Computed values

am-InGaZnO4, Zn atom (neighbours O at 1.97, 1.99, 2.06 and 2.19 Å; H at 1.68 Å; nearest metal Zn at 2.75 Å; 1.68 Å from the defect) at interstitial H (charge -1; as H on metal; nearest metals Zn at 1.7 Å, Zn at 1.8 Å, In at 2.2 Å, Zn at 2.5 Å and In at 3.2 Å) by r2SCAN ΔSCF (remark: not checked against measurements; a learned potential made the glass; usually not the lowest form at this charge; without the cell's charged background, about 0.2 eV higher per unit of positive charge) → core-level Zn 2p binding-energy shift (relative to its element's mean in the defect-free film) 0.14 eV